Calculated properties

anatase-phase TiO2 in which 1 In and 1 Ta replace Ti atoms in a cell of 16 formula units, lowest-energy configuration found, zero stress, space group Pm
functional: r2SCAN+rVV10
remark: not checked against measurements
In-site ECoN: 5.8
maximum atomic displacement of In relative to its ideal position: 0.00 Å
average Ta bond length: 1.962 Å
shortest Ta bond length: 1.904 Å
Ta-site ECoN: 5.8
maximum atomic displacement of Ta relative to its ideal position: 0.04 Å